Calculated properties

Within LDA, Y₃Ni₂Si₂ (010) (space group Immm) (8.1 Å thick film) is found to have a density of states within about 0.2 eV of the Fermi level of 0.959 states/eV per atom.
Within PBEsol, Cu5Si10Ge2P13 (space group Cm) (close pair) is found to have an interaction energy of the pair (negative for attraction) of -0.629 eV.
Within PBEsol, ordered Ta₀.₂Nb₀.₈Ru (101) (space group P4/m) (11.2 Å thick film) is found to have a theoretical band gap of 0.0 eV.
Within PBEsol, a neutral V_P center in La₆SiP₂Se₃ (space group C2/m) (relative to the pure elements, supercell of 36 atoms) is found to have a formation energy of 3.9 eV.
Within HISS, Y4SnN2S (space group P-6m2) is found to have a density of states within about 0.4 eV of the Fermi level of 0.278 states/eV per atom.
Within PBEsol, Nb₄AgSnC₂ (112̄0) (space group P6̄m2) (6.3 Å thick film) is found to have a density of states within about 0.2 eV of the Fermi level of 0.691 states/eV per atom.
Within r²SCAN, LaIrSn (101̄0) (space group P6̄2m) (19.3 Å thick film) is found to have a density of states within about 0.2 eV of the Fermi level of 0.681 states/eV per atom.
B₅PAs₂Sb₂ (010) (space group Imm2) (3.5 Å thick film) was studied in MS-PBEl (remark: doubtful), where its work function equals 4.1 eV.
Within PBEsol, U₂BiN₂ (101) (space group I4/mmm) (3.7 Å thick film) is found to have a surface energy of 1.4 J/m².
Within r²SCAN, CoPtCu₄ (112̄0) (space group P3̄m1) (7.8 Å thick film) is found to have a density of states within about 0.2 eV of the Fermi level of 0.499 states/eV per atom, a spin polarisation near the Fermi level of -8.86 % and a largest spin moment on one atom of 2.058 μB.
Within PBEsol+SOC, L12 VCo₃ is found to have a density of states within about 0.2 eV of the Fermi level of 0.878 states/eV per atom.
Ba₆Ni₅O₁₅ (space group R32) was studied in r2SCAN+rVV10 (remark: doubtful: it includes the strain energy of another functional's geometry), where its formation energy equals -2.1 eV per atom.
The (100) surface of VWRu (space group P4/nmm) (4.5 Å film) was studied in PBEsol+DMFT, where its largest lasting moment of a d shell in the paramagnet equals 0.782 μB, its largest instantaneous moment of a d shell equals 2.062 μB and its mass enhancement of the quasiparticles equals 1.516.
LaFe₂Si (112̄0) (space group R3̄m) (8.1 Å thick film) was studied in optPBE-vdW (remark: doubtful: it includes the strain energy of another functional's geometry), where its surface energy equals 1.6 J/m².
A Hg_In center (site 3 of 3) in Ba₂AuIn₄Ge₃ (space group P4̄m2) (dopant: Hg, 12.5%) was studied in rev-vdW-DF2, where its density of states within about 0.4 eV of the Fermi level equals 0.430 states/eV per atom.
Mg₃PtGa₃Ge₂ (space group P6̄2m) was studied in r²SCAN, where its lattice constant a equals 6.753 Å, its lattice constant c equals 4.011 Å, its density equals 6.524 g/cm³, its mean distance to the nearest neighbour equals 2.631 Å and its shortest distance between two atoms equals 2.594 Å.
Ca₂Pd₂Cu (100) (space group Fdd2) (9.6 Å thick film) was studied in vdW-DF-cx (remark: doubtful: it includes the strain energy of another functional's geometry), where its surface energy equals 1.4 J/m².
Within HSE06, CaAg₆In₆ (space group C2/m) is found to have a density of states within about 0.4 eV of the Fermi level of 0.288 states/eV per atom.
K₃BP₂ (110) (space group C2/c) (12.3 Å thick film) was studied in r²SCAN, where its theoretical band gap equals 1.8 eV.
Ni₂AuZn (100) (space group I4̄m2) (3.7 Å thick film) was studied in PBEsol, where its density of states within about 0.2 eV of the Fermi level equals 1.015 states/eV per atom.
ScCuOS (101) (space group P4/nmm) (16.5 Å thick film) was studied in HSE06 (remark: doubtful: the cells may differ in a second way, such as a distortion that only some of them made, so their differences needn't come from the stated change), where its theoretical band gap equals 2.3 eV.
Ag substituting for Al in TiCu2Al (space group Fm-3m) (1 in 8) was studied in r2SCAN+SOC (remark: doubtful: it includes the strain energy of another functional's geometry), where its substitution energy equals 1.1 eV.
Within HSE06, V₈Ir (100) (space group I4/mmm) (13.3 Å thick film) is found to have a theoretical band gap of 0.0 eV.
A Ru_S center in GaS (space group R3̄m) (on 1 of 14 sublattice sites) was studied in PET-OMat-S (machine-learned potential) (remark: doubtful: it includes the strain energy of another functional's geometry), where its substitution energy equals 4.5 eV.
A neutral V_S center in Zr₄C₂SbS (space group P6̄m2) (relative to the pure elements, supercell of 32 atoms) was studied in HSE06 (remark: doubtful: it includes the strain energy of another functional's geometry), where its formation energy equals 4.4 eV.
Within r²SCAN, ordered LiCu₃Zr₀.₅Ti₀.₅Te₄ (space group F4̄3m) is found to have a density of 5.590 g/cm³, a mean distance to the nearest neighbour of 2.628 Å, a lattice constant a of 12.27 Å, a mean distance from Ti to its 4 nearest neighbours of 2.603 Å and a mean distance from Zr to its 4 nearest neighbours of 2.694 Å.
Within PBEsol, a Sb_Pb center in PbBrI (space group Pnma) (on 1 of 8 sublattice sites) is found to have a net spin moment of the cell of 1 μB and a largest spin moment on one atom of 0.415 μB.
Within HSE06, a neutral Nᵢ center in RuRh₂ (space group P3̄m1) (27-atom simulation cell) is found to have a density of states within about 0.4 eV of the Fermi level of 0.773 states/eV per atom.
Within LAK, a Ga_Ti center in TiS₂ (space group I4₁/amd) (on 1 of 8 sublattice sites) (remark: doubtful: it includes the strain energy of another functional's geometry) is found to have a substitution energy of 3.8 eV.
LuScCu2O2SeS (space group Imm2) was studied in PBEsol, where its volume equals 14 Å³ per atom.
Within PBEsol, Ti₅PtZn₂ (space group I4/mmm) is found to have a theoretical band gap of 0.0 eV.
BaCuSi (001) (space group P2₁3) (6.5 Å thick film) was studied in r²SCAN, where its surface energy equals 0.7 J/m².